Calculated properties

## α-cristobalite SiO2(101) with a single-silanol density of 4.9 nm⁻², band of the bend of OH bonded to La and Si (one mode per cell) at the reacting site after the step La-O-H* + Hf(NMe2)4 → La-O-Hf(NMe2)3* + HNMe2 (earlier: LaCp3 binds at O-H and loses Cp as CpH, then H2O replaces the grafted group's Cp with OH, releasing CpH (twice)), 1.6 nm² cell
r²SCAN+rVV10 results
remark: other bonds also changed, which the equation doesn't show; the product may have lower forms
portion of the band attributable to the stated motion: 65 %